When Ta on B's site in BN (F-43m) (neutral, 2 unpaired electrons) is calculated with hybrid DFT (HSE06), the distance from Ta to N (the 4 nearest N) is 1.90 Å.